Simulation summary

According to r²SCAN-D4//ωB97X-D3(BJ), the gas-phase dissociative ionization e⁻ + MoCl3I → MoCl3⁺ + I + 2 e⁻ (remark: not checked against measurements) has a thermochemical threshold Eth(0 K) of 11.15 eV.
According to RPBE//rev-vdW-DF2, HBr* on Al-terminated Al3Ta(110) (remark: the same calculation in rev-vdW-DF2 missed its lab check) has a surface binding energy of the adsorbate, Eb (negative if bound) of -0.03 eV.
According to r²SCAN+rVV10//rev-vdW-DF2, the surface reaction SiF2I_ads → SiF2_ads + I_ads on C54-type TiSi2(131) terminated by both Si and Ti atoms (axis convention a < b < c) (remark: not checked against measurements) has a surface reaction energy ΔE, each adsorbate in its own cell of -0.60 eV.
At the transition-state theory on RPBE//r²SCAN+rVV10 level, the reaction O-H* + (O)2Hf(NEtMe)2* → (O)3Hf(NEtMe)* + HNEtMe (later ligand exchange; following O-H* + Hf(NEtMe)4 → O-Hf(NEtMe)3* + HNEtMe and then O-H* + O-Hf(NEtMe)3* → (O)2Hf(NEtMe)2* + HNEtMe; the grafted Hf is bonded to three O of the surface) on monoclinic HfO2(-111) ALD starting surface with 2.3 terminal hydroxyls and 2.3 bridging hydroxyls (OH) per nm² (surface cell area 1.31 nm²) (remark: r2SCAN+rVV10 missed its lab check on barriers; a lower path may exist; the products lie above the transition state) shows a log10 of k in 1/s for the activated step at a temperature of 100 °C of 2.9, a log10 of k in 1/s for the activated step at a temperature of 200 °C of 5.0, a log10 of k in 1/s for the activated step at a temperature of 300 °C of 6.3 and a log10 of k in 1/s for the activated step at a temperature of 400 °C of 7.3.